1. mullite-type Al5O6(BO3): GW (G₀W₀@r²SCAN) calculated energy gap 8.33 eV
2. CsCuZrTe2S [#63]: HSE06 hybrid DFT calculated energy gap 0.44 eV
3. Li2PbPuCl8 [#2]: r²SCAN+U calculated energy gap 1.07 eV
4. ZrWGe [#62]: r2SCAN meta-GGA calculated energy gap 0.00 eV
5. Hf3Se4 [#12]: HSE06 hybrid DFT calculated energy gap 0.00 eV
6. zinc tin arsenide (ZnSnAs2) [#160]: HSE06 hybrid DFT calculated energy gap 0.00 eV; vs experiment: ZnSnAs2 (high-temperature): band gap 0.7 eV (298 K, approximate)
7. Ba2(C2O4)2·7H2O [#15]: HSE06 hybrid DFT calculated energy gap 5.44 eV
8. Rb2GeTe2Se [#12]: r²SCAN+rVV10 calculated energy gap 1.25 eV
9. YRuPd2B [P4/mmm]: r2SCAN meta-GGA calculated energy gap 0.00 eV
10. NbNiAl [#38]: r2SCAN meta-GGA calculated energy gap 0.00 eV
11. ThCoSn [#189]: r2SCAN meta-GGA calculated energy gap 0.00 eV
12. TlHgIrCl6 [#149]: HSE06 hybrid DFT calculated energy gap 2.85 eV
13. C6H20N2O8P2 [#14]: r²SCAN+rVV10 calculated energy gap 6.53 eV
14. C8H18N4O6 [#14]: HSE06 hybrid DFT calculated energy gap 4.57 eV
15. RbClO4 [Pnma]: HSE06 hybrid DFT calculated energy gap 7.86 eV
16. La3YMg4 [#123]: r2SCAN meta-GGA calculated energy gap 0.00 eV
17. C8H6N3NaO2 [#15]: HSE06 hybrid DFT calculated energy gap 4.06 eV
18. C4H4Br2CuN8O6 [#14]: HSE06 hybrid DFT calculated energy gap 3.66 eV
19. BaBS3 [#1]: HSE06 hybrid DFT calculated energy gap 3.29 eV
20. Ca2InO3F [P4/nmm]: r2SCAN meta-GGA calculated energy gap 2.82 eV
21. Tl3NpSn2Se6 [C2/m]: HSE06 hybrid DFT calculated energy gap 0.00 eV
22. BaCu3S3 [R-3]: HSE06 hybrid DFT calculated energy gap 0.00 eV
23. Eu2AsI [R-3m]: HSE06 hybrid DFT calculated energy gap 0.75 eV
24. InTiI4 [#12]: r²SCAN+U+rVV10 calculated energy gap 0.59 eV
25. Sr4YbF10 [#139]: HSE06 hybrid DFT calculated energy gap 2.24 eV
26. K3Ag3CdBr8 [#166]: HSE06 hybrid DFT calculated energy gap 3.55 eV
27. barium manganese tantalate (Ba3MnTa2O9) [#164]: HSE06 hybrid DFT calculated energy gap 3.53 eV
28. BiFe2Si2O9 [#1]: HSE06 hybrid DFT calculated energy gap 2.13 eV
29. RbBeGaBr4 [#11]: HSE06 hybrid DFT calculated energy gap 3.99 eV
30. K4Pb3O8 [#166]: HSE06 hybrid DFT calculated energy gap 1.93 eV
31. MgV2Se4 [C2/m]: r2SCAN meta-GGA calculated energy gap 0.43 eV
32. Ba6PuO8 [#225]: HSE06 hybrid DFT calculated energy gap 3.22 eV